| formula | system | method | remark | reaction energy (electronic) [eV] | Gibbs free energy of reaction at 200 °C and 1 bar partial pressure of each gas [eV] | Gibbs free energy of reaction at 300 °C and 1 bar partial pressure of each gas [eV] | Gibbs free energy of reaction at 400 °C and 1 bar partial pressure of each gas [eV] |
|---|---|---|---|---|---|---|---|
| reaction RhCl(PF3)2(g) + 2 N2O(g) → Rh(s) + 2 POF3(g) + 1/2 Cl2(g) + 2 N2(g) | - | rev-vdW-DF2 | this method missed its lab check, putting depositions too far uphill | -5.35 | -6.30 | -6.47 | -6.64 |
| reaction Mo(N(CH3)2)4(g) + 8/3 AlH3(N(CH3)3)(g) → Mo(s) + 8/3 AlH2(N(CH3)2)(g) + 8/3 N(CH3)3(g) + HN(CH3)2(g) + 1/2 H2(g) + 1/6 N2(g) + 2/3 CH4(g) | - | optB88-vdW//rev-vdW-DF2 | this method missed its lab check, putting depositions too far uphill | -0.35 | -3.26 | -3.84 | -4.42 |
| reaction 2/3 Ru3(CO)12(g) + 9 SiH2Cl2(g) → Ru2Si3(s) + 6 SiHCl3(g) + 8 CO(g) + 6 H2(g) | - | optB88-vdW//rev-vdW-DF2 | this method missed its lab check, putting depositions too far uphill | 3.07 | -3.74 | -5.00 | -6.27 |
| the reaction 1/2 [Cu(Me-amd)]2(g) + [AlI3]2(g) + 5/2 H2(g) → CuAl2(s) + CH3CHNCH3(g) + HCN(g) + 6 HI(g) | Me-amd: N,N'-dimethylacetamidinate | rev-vdW-DF2 | this method missed its lab check, putting depositions too far uphill | 7.37 | 3.95 | 3.33 | 2.73 |